Calculations on tetragonal PdLi8 (I4/mmm) with r2SCAN yield a DOS near EF (about ±0.2 eV) of 0.364 states/eV per atom.
With HSEsol, we obtain for rhombohedral Ba2CoB2O6 (R-3m) (+2.4% biaxial strain parallel to (0001)) a largest on-site spin moment of 2.740 μB.
Calculations on hexagonal WTaS4 (P-6m2) with rev-vdW-DF2 yield a lowest Γ-point phonon frequency excluding acoustic modes (imaginary reported as negative) of 23.00 cm⁻¹.
Calculations on HfTaNb2W4 (C2/m) with PET-OMat-S (machine-learned potential) yield an arithmetic mean of the Voigt and Reuss shear moduli of 54.81 GPa, an E_VRH of 151.4 GPa, a Poisson's ratio νH in the Hill approximation of 0.381, a longitudinal acoustic velocity (polycrystalline average) of 4.326 km s⁻¹, a vt (polycrystal) of 1.894 km s⁻¹ and a Debye temperature ΘD from the average sound velocity of 245.7 K.
Calculations on orthorhombic Sc8Mn3SnN2 (Amm2) with PBEsol+DMFT yield a largest lasting magnetic moment of any d shell in the paramagnetic regime of 3.610 μB and a largest instantaneous d-electron local moment of 3.720 μB.
With MS-B86bl, we obtain for cubic PuRh3 (Pm-3m) (+3% biaxial strain parallel to (110)) a theoretical band gap Eg of 0.0 eV. In experiments on unstrained PuRh3 (AuCu3 type, Pm-3m), the band gap is 0 eV (metallic, no gap).
With PET-MAD-S 1.6 (machine-learned potential), we obtain for orthorhombic Rh3Pt4 (Immm) (-2.4% strain applied along the [001] axis) an E(ε) − E(0) of 7.177 meV/atom and a uniaxial normal stress (compression negative) of -6.962 GPa.
Calculations on tetragonal ordered Ga0.8Al0.2As (I-4) with MACE-MPA-0 (machine-learned potential) yield a lowest Γ-point phonon frequency excluding acoustic modes (imaginary reported as negative) of 86.19 cm⁻¹.
With r2SCAN, we obtain for Cu2ZnSnS4 (P-42c) a lattice parameter a of 5.413 Å, a unit cell dimension c of 10.82 Å, a theoretical density of 4.603 g/cm³ and a mean nearest-neighbour (NN) spacing of 2.320 Å. Experiment gives Cu2ZnSnS4 (tetragonal, I-4) a density of 4.49 g/cm³.
Calculations on cubic Rb2SeI6 (Fm-3m) with r2SCAN (remark: doubtful) yield a harmonic mean of the directional hole effective masses of 0.826 mₑ.
With WC, we obtain for orthorhombic Cr2O3 (Immm) (two-up, one-down spin sequence) a largest on-site spin moment of 2.727 μB and an E − E(FM start) of -52.09 meV per Cr atom. Experiment gives Cr2O3 (corundum, R-3c) an ordered moment of 2.76 μB (for Cr).
Calculations on monoclinic HgTl2PbBr4 (C2/m) (-1.5% biaxial strain in (100), no Poisson relaxation) with HSE06 yield a theoretical direct gap Eg,dir of 2.810 eV.